monoclinic arsenic(III) telluride, Cᵢ center
functional: DD-RSH-CAM
closest carbon–arsenic distance, charge state +4: 1.95 Å
closest carbon–arsenic distance, charge state +2: 1.92 Å
closest carbon–arsenic distance, charge state +1: 1.90 Å
closest carbon–arsenic distance, charge state 0: 2.05 Å

CuAu-ordered GaAlAs2 in P-4m2, C on Ga's site, an ordered alloy
functional: DD-RSH-CAM
closest carbon–arsenic distance, charge state +1: 2.09 Å
off-centre displacement of the C atom at charge +1: 0.01 Å
closest carbon–arsenic distance, charge state 0: 2.13 Å
off-centre displacement of the C atom at charge 0: 0.01 Å
closest carbon–arsenic distance, charge state -1: 2.02 Å
off-centre displacement of the C atom at charge -1: 1.21 Å

Al1 As4 In3 in P4̄3m, C_In center, ordered phase of the alloy
functional: DD-RSH-CAM
closest carbon–arsenic distance, charge state +1: 2.09 Å
off-centre displacement of the C atom at charge +1: 0.03 Å

zinc-blende AlAs in F-43m, interstitial C
functional: hybrid DFT (HSE06)
closest carbon–arsenic distance, charge state +1: 1.80 Å
closest carbon–arsenic distance, charge state 0: 1.85 Å
closest carbon–aluminum distance, charge state -1: 1.95 Å
closest carbon–aluminum distance, charge state -2: 1.91 Å